Computed values

formula; space group; functional; formation energy [eV per atom]
orthorhombic BaSrF2Cl2; Imma; GGA-PBE; -3.27